cubic CdRh2In (Fm-3m) was studied in HSEsol, where its frequency of the lowest Γ-point optical mode (negative values denote imaginary frequencies) equals 168.8 cm-1.
Hf4RhZn (P4/mmm) was studied in HSE06, where its K0 equals 130 GPa.
Within r2SCAN, Mg2Nb2Se7 (C2/m) is found to have an effective mass of electrons of 0.35 m₀.
rhombohedral GaSiS (R-3m) was studied in ωB97X, where its calculated Eg (direct) equals 6.338 eV.
Within PBEsol, MnFeO3 (R3) is found to have a frequency of the lowest Γ-point optical mode (negative values denote imaginary frequencies) of 159.4 cm-1.
Within HSE06, PbGe2 (Cm) is found to have a calculated band-gap energy of 0.0 eV.
monoclinic BaMgSn2Te4 (P2/m) was studied in PET-OMAD-S (machine-learned potential), where its shear modulus (VRH average) equals 20.11 GPa, its E_Hill equals 51.11 GPa, its ν_VRH equals 0.271, its longitudinal acoustic velocity (polycrystalline average) equals 3.341 km/s, its isotropic aggregate VS equals 1.874 km/s and its Debye temperature ΘD from the average sound velocity equals 193.7 K.
Within PET-OMat-S (machine-learned potential), trigonal Pd3AgCu2 (P-3m1) is found to have a K0 of 139 GPa.
monoclinic HfSnSe2Te2 (C2/m) (-1% isotropic strain within the (100) plane) was studied in HSE06+D3(BJ), where its calculated band-gap energy equals 0.0 eV.
Within PBEsol, tetragonal BaCaSbF (P4/nmm) is found to have a frequency of the lowest Γ-point optical mode (negative values denote imaginary frequencies) of 45.85 cm-1.
monoclinic In2AlPAs2 (Cm) was studied in r2SCAN, where its lattice parameter a equals 13.78 Å, its unit-cell parameter b equals 4.165 Å, its lattice constant c equals 5.897 Å, its density ρ equals 4.742 g/cm³, its avg. NN distance rNN equals 2.465 Å and its mean separation ⟨d⟩ between indium and its 4 closest neighbors equals 2.606 Å.
trigonal In6PSb5 (P3m1) was studied in PET-MAD-S 1.6 (machine-learned potential), where its shear modulus (VRH average) equals 20.59 GPa, its E_Hill equals 53.69 GPa, its elastic stiffness constant C11 equals 75.03 GPa, its elastic stiffness constant C12 equals 33.06 GPa, its elastic stiffness constant C13 equals 25.92 GPa and its elastic stiffness constant C33 equals 90.66 GPa.
tetragonal KNa3Te2 (P-4m2) was studied in LDA, where its calculated band-gap energy equals 1.8 eV.
Within PET-OMat-S (machine-learned potential), tetragonal AgCu2SbTe4 (I-42m) (at 6 GPa) is found to have an average volume per atom of 27 Å3/atom.
Within PET-OMat-S (machine-learned potential), NbPtNi4 (F-43m) is found to have a frequency of the lowest Γ-point optical mode (negative values denote imaginary frequencies) of 110.2 cm-1.
Within PBEsol, trigonal In2NAs (P3m1) is found to have a DOS within ~0.2 eV of EF of 0.181 states/eV per atom and an average electron speed at the Fermi level of 3.977 10⁵ m/s.
rhombohedral Nb3MoS8 (R3m) (+1.5% isotropic strain within the (0001) plane) was studied in rVV10, where its lattice parameter a equals 6.781 Å, its lattice constant c equals 18.07 Å, its density ρ equals 4.370 g/cm³, its avg. NN distance rNN equals 2.481 Å, its shortest Nb nearest-neighbour distance equals 2.492 Å and its maximum first-shell Nb–neighbour separation r_max equals 2.515 Å.
hexagonal PdAl2 (P-62m) was studied in LAK, where its E_form equals -0.5 eV atom⁻¹.
trigonal TiMoGeC3 (P3m1) (-0.8% isotropic strain within the (0001) plane) was studied in r2SCAN, where its lattice parameter a equals 3.318 Å, its lattice constant c equals 15.78 Å, its density ρ equals 5.573 g/cm³, its avg. NN distance rNN equals 1.999 Å, its shortest Ge nearest-neighbour distance equals 1.992 Å and its maximum first-shell Ge–neighbour separation r_max equals 2.081 Å.
Within BEEF-vdW, ZnAl2HfN4 (I-42m) (remark: without LO-TO splitting) is found to have a top zone-centre optical mode of 734 cm-1.
Within SCAN+rVV10, rhombohedral La2AsTe (R3m) is found to have an E_form of -1.8 eV atom⁻¹.
Within M06-HF, tetragonal CdSiN2 (I-42d) (at 2 GPa) is found to have a calculated band-gap energy of 9.5 eV.
tetragonal HfTiNbAu (P4mm) was studied in SOGGA11, where its DOS within ~0.2 eV of EF equals 1.084 states/eV per atom and its average electron speed at the Fermi level equals 3.454 10⁵ m/s.
monoclinic Zr2CoSi2 (C2/m) (ε = -3% along [100], all other strain components zero) was studied in r2SCAN (remark: without LO-TO splitting), where its top zone-centre optical mode equals 438 cm-1.
tetragonal Al2SiTe (I-42d) was studied in rSCAN, where its orientationally averaged effective hole mass (harmonic average) equals 0.268 m₀.
tetragonal Cs2SrF4 (I4/mmm) (-0.5% isotropic strain within the (001) plane) was studied in HSE06, where its average volume per atom equals 24 Å3/atom.
Within PET-OMat-S+D3(BJ) (machine-learned potential), monoclinic InAl3TeSe3 (Cm) is found to have an E_form of -0.5 eV atom⁻¹.
Within PBEsol, cubic MgTiF6 (Fm-3m) is found to have a calculated band-gap energy of 4.7 eV.
tetragonal Sc6HfZrCu4 (I4/mmm) was studied in HSE06, where its DOS within ~0.4 eV of EF equals 0.732 states/eV per atom and its ΔH_mix relative to Sc3HfCu2 (P4/mmm) and Sc3ZrCu2 (P4/mmm) equals -0.590 meV/atom.
CdSnPAs (I212121) was studied in SCAN+rVV10, where its average volume per atom equals 27 Å3/atom.
Within PBEsol+DMFT, orthorhombic K2ScRuO6 (Amm2) is found to have a maximum long-time d-shell magnetic moment in the paramagnetic phase of 0.398 Bohr magnetons, a largest instantaneous d-shell moment m_inst of 1.692 Bohr magnetons and a mass enhancement factor of 1.076.
tetragonal Sc2MnAgC (P4/mmm) was studied in r2SCAN, where its DOS within ~0.4 eV of EF equals 0.474 states/eV per atom and its maximum spin magnetic moment on a single atom equals 3.079 Bohr magnetons.